DFT results

Crystal & Symmetry & System & Functional & Result \\
\hline
InGaZnO4 & R3m & (11-20) surface, 6.6 Å film & DFT (PBEsol) & surface energy 1.1 J/m2 \\
Ru4VGe3 & I4/mmm & neutral vanadium on the Ru site, 32-atom cell, μi = μi(pure element) & r2SCAN+rVV10 & formation energy 0.0 eV \\